Calculated properties

Crystal & Space group & System & Theory & Energy relative to the unstrained cell [meV/atom] & Mean in-plane stress, positive in tension [GPa] \\
\hline
triclinic Ag$_2$Ga$_2$S$_3$Se & P1 & (001) plane strained biaxially by -1.2% & PBEsol & 1.881 & -1.056 \\